DFT results

We ran PBEsol on the (110) surface of chalcopyrite Ga2PAs [I-42d] (13.7 Å film) and found that its surface energy is 0.80 J/m2. We ran PW91 on ordered CdS<sub>0.5</sub>Se<sub>0.5</sub> (11-20) [No. 166] (8.0 Å thick) and found that its surface energy is 0.53 J/m2. When GaAgNBr (11-20) [No. 160] (5.0 Å thick) is calculated with PET-OMat-S (machine-learned potential), the surface energy is 0.45 J/m2. We ran r2SCAN on a (10-10) slab of Co-Au-Cu-Sn compound CoAu<sub>3</sub>Cu<sub>2</sub>Sn<sub>6</sub> [No. 164] (7.2 Å thick) (remark: doubtful: it includes the strain energy of another functional's geometry) and found that its surface energy is 0.81 J/m2. We ran LDA on a (100) slab of Nb<sub>2</sub>MoN<sub>3</sub> (niobium molybdenum nitride) [No. 63] (13.1 Å thick) and found that its surface energy is 2.89 J/m2. Measurements on NaBr (Fm-3m) find a surface energy of 0.178 J/m² ((001) face, extrapolated to 0 K, cleavage or contact angle). When rock-salt NaBr (110) (6.4 Å thick) is calculated with PBE+D4, the surface energy is 0.35 J/m2. We ran PBEsol on a (11-20) slab of Au-Al-Sn compound AuAlSn<sub>2</sub> [No. 164] (6.8 Å thick) and found that its surface energy is 0.70 J/m2. We ran LDA (VWN) on a (110) slab of Au-Ag-Sn compound Au<sub>2</sub>AgSn [No. 63] (10.2 Å thick) (remark: doubtful: it includes the strain energy of another functional's geometry) and found that its surface energy is 1.03 J/m2.